DFT results

Q: What does r²SCAN give for Ca₂GaAlO₅ in Ima2, #46?
A: The elastic constant (C44) is 68.1 GPa, the elastic constant (C55) is 89.3 GPa and the elastic constant (C66) is 99.4 GPa.

Task: estimate the r²SCAN+U shifted to the HSE06 gap result for GaAlCr2O6 in R3.
Answer: onset of direct absorption at 1 per μm 4.73 eV, computed onset above band gap 0.12 eV, onset of direct absorption at 10 per μm 5.03 eV, direct absorption at 589 nm 0.00 per μm and efficiency of an ideal solar cell 0.5 μm thick by direct absorption 0.0 %

Q: What does r²SCAN give for La5Rh2Ge in I4/mcm (remark: elastically unstable)?
A: The elastic constant (C11) is 76.4 GPa, the elastic constant (C12) is 54.5 GPa, the elastic constant (C13) is 37.4 GPa, the elastic constant (C33) is 70.2 GPa, the elastic constant (C44) is -7.7 GPa and the elastic constant (C66) is 15.5 GPa.

Task: estimate the r²SCAN result for Cs2KAm2Si4O14 in Cmmm.
Answer: electrons per atom (filled shells, Am 5f) 5.8, band centre from the Fermi level (filled shells, Am 5f) -1.91 eV, electrons per atom (filled shells, Si 3p) 0.9, band centre from the Fermi level (filled shells, Si 3p) -5.70 eV, electrons per atom (filled shells, O 2p) 5.0 and band centre from the Fermi level (filled shells, O 2p) -3.64 eV

Q: What does r²SCAN give for NiPd₄Pt in C2/m, #12?
A: The volume is 14 Å³/atom.

Task: estimate the r²SCAN+U result for MnTiMoO₆ in P4₂nm, #102.
Answer: energy of formation -2.4 eV/atom

Q: What does r²SCAN give for SrRhSi₂ in R3̄m, #166?
A: The nearest neighbours (Rh–Si) is 2.44 Å and the nearest neighbours (Sr–Si) is 3.19 Å.

Q: What does r²SCAN give for Y₅Ag₄Au in P4/mmm, #123?
A: The volume is 24 Å³/atom.

Task: estimate the r²SCAN+rVV10 result for Pb₄Te₃I₂ in C2/m, #12.
Answer: electron density of states mass 0.40 m_e, effective density of conduction states at 300 K 6.4e+18 per cm³, distance to the next conduction band 0.30 eV, hole mass 0.22 m_e, hole density of states mass 0.66 m_e and effective density of valence states at 300 K 1.3e+19 per cm³

Task: estimate the r²SCAN result for Ti6FeAs2 in P-62m.
Answer: elastic constant (C11) 257 GPa, elastic constant (C12) 108 GPa, elastic constant (C13) 95.2 GPa, elastic constant (C33) 183 GPa and elastic constant (C44) 98.7 GPa

Q: What does r²SCAN give for YRuIr in Imma, #74?
A: The log moment slope with log volume is 9.17 and the hydrostatic bulk modulus is 193 GPa.

Q: What does r²SCAN give for Ag₄Au₅Ga in P1̄, #2?
A: The shear modulus is 18.3 GPa, the Young's modulus is 52.4 GPa, the Poisson ratio is 0.43, the density is 14.3 g/cm³, the hydrostatic bulk modulus is 123 GPa and the universal anisotropy index is 2.8.

Q: What does r²SCAN+U give for SrLaTi2O6 in I-42m?
A: The density is 5.73 g/cm³.

Task: estimate the r²SCAN result for Y₃Ni₅Si in Imma, #74.
Answer: volume 16 Å³/atom

Q: What does r²SCAN give for SrPtSn₄ in Cmcm, #63?
A: The interband ε2 (0.5 eV) is 107, the interband ε2 (0.75 eV) is 61, the interband ε2 (1 eV) is 43, the interband ε2 (1.25 eV) is 32, the interband ε2 (1.5 eV) is 29 and the interband ε2 (2 eV) is 21.

Q: What does r²SCAN+rVV10 give for Na2RaSnS4 in I-42m?
A: The mean Bader charge (Na) is 0.85 e, the mean Bader charge (Ra) is 1.55 e, the mean Bader charge (Sn) is 1.60 e and the mean Bader charge (S) is -1.21 e.